r²SCAN + transition-state theory with r²SCAN vibrations run on adsorbed Pd atom on Si-terminated PdSi(100) (MnP type), ideal cut (remark: this method missed its lab check on pure metals' adatoms; its lowest form is Pd on Si's site plus Si adatom; a lower path may exist; a lower form of the defect may exist; may not be converged with the cell's size; another, rearranged cut of this plane is lower; this ideal face wouldn't be stable in equilibrium) finished: log10 of the defect's own diffusion coefficient in cm²/s at 300 °C (across [010]) = -7.1, log10 of the surface mass-transport diffusivity δD in cm³/s at 100 °C (across [010], stoichiometric crystal) = -24.0, log10 of the surface mass-transport diffusivity δD in cm³/s at 300 °C (across [010], stoichiometric crystal) = -19.3, log10 of the surface mass-transport diffusivity δD in cm³/s at 400 °C (across [010], stoichiometric crystal) = -18.0